Calculated properties

Crystal	Symmetry	Theory	Magnetization M [Bohr magnetons per atom]
YFe2H6	P4/nmm	r2SCAN	0.00
SrCu2S2	C2/m	r2SCAN	0.00
K3CrS4	Fmm2	r2SCAN	0.12
orthorhombic CdMnOF$_{2}$	#24	r2SCAN	0.00